Calculated properties

Formula  Symmetry  Case  Method  Remark  Result
spinel MgRh$_{2}$O$_{4}$  -  temperature: 300  r2SCAN+U  -  lattice thermal conductivity along the most conductive direction at 300 K (BTE, r2SCAN+U) 55.97 W m⁻¹ K⁻¹; orientation-averaged κ$_{ph}$ at 300 K with all elements monoisotopic (Boltzmann transport, r2SCAN with a Hubbard U correction) 56.26 W m⁻¹ K⁻¹; r2SCAN+U BTE 4ph share of heat-carrying phonon scattering at T = 300 K 2.6 %; phonon mean free path at 50% cumulative lattice thermal conductivity at 300 K (BTE, r2SCAN+U) 205.8 nm; BTE-calculated LTC along the a axis at 300 K using r2SCAN+U 55.97 W m⁻¹ K⁻¹; b-axis lattice thermal conductivity κ$_{l}$ at T = 300 K from Boltzmann transport theory at the r²SCAN+U level 55.97 W m⁻¹ K⁻¹
Cu$_{2}$VO$_{3}$(AsO$_{4}$)  No. 9  temperature: 300  r2SCAN+U  without scattering by spins  lattice thermal conductivity along the most conductive direction at 300 K (BTE, r2SCAN+U) 1.47 W m⁻¹ K⁻¹; orientation-averaged κ$_{ph}$ at 300 K with all elements monoisotopic (Boltzmann transport, r2SCAN with a Hubbard U correction) 1.20 W m⁻¹ K⁻¹; BTE-calculated LTC along the a axis at 300 K using r2SCAN+U 0.86 W m⁻¹ K⁻¹; b-axis lattice thermal conductivity κ$_{l}$ at T = 300 K from Boltzmann transport theory at the r²SCAN+U level 1.37 W m⁻¹ K⁻¹; r²SCAN+U Boltzmann transport lattice thermal conductivity κ$_{lat}$ along [001] at 300 K 1.47 W m⁻¹ K⁻¹
TiV$_{2}$O$_{4}$  No. 65  temperature: 300  r2SCAN+U  without scattering by spins  lattice thermal conductivity along the most conductive direction at 300 K (BTE, r2SCAN+U) 21.43 W m⁻¹ K⁻¹; orientation-averaged κ$_{ph}$ at 300 K with all elements monoisotopic (Boltzmann transport, r2SCAN with a Hubbard U correction) 13.70 W m⁻¹ K⁻¹; BTE-calculated LTC along the a axis at 300 K using r2SCAN+U 10.78 W m⁻¹ K⁻¹; b-axis lattice thermal conductivity κ$_{l}$ at T = 300 K from Boltzmann transport theory at the r²SCAN+U level 8.73 W m⁻¹ K⁻¹; r²SCAN+U Boltzmann transport lattice thermal conductivity κ$_{lat}$ along [001] at 300 K 21.43 W m⁻¹ K⁻¹
Sr$_{4}$Cu$_{2}$O$_{7}$  No. 12  temperature: 300  r2SCAN+U  -  lattice thermal conductivity along the most conductive direction at 300 K (BTE, r2SCAN+U) 3.80 W m⁻¹ K⁻¹; orientation-averaged κ$_{ph}$ at 300 K with all elements monoisotopic (Boltzmann transport, r2SCAN with a Hubbard U correction) 3.14 W m⁻¹ K⁻¹; r2SCAN+U BTE 4ph share of heat-carrying phonon scattering at T = 300 K 8.7 %; phonon mean free path at 50% cumulative lattice thermal conductivity at 300 K (BTE, r2SCAN+U) 17.3 nm; BTE-calculated LTC along the a axis at 300 K using r2SCAN+U 3.66 W m⁻¹ K⁻¹; b-axis lattice thermal conductivity κ$_{l}$ at T = 300 K from Boltzmann transport theory at the r²SCAN+U level 3.57 W m⁻¹ K⁻¹